DFT results

crystal, case, theory, electron affinity χ [eV]
TlBr, "sheet, +3.2% biaxial strain in its plane", HSE06@PBE, 2.39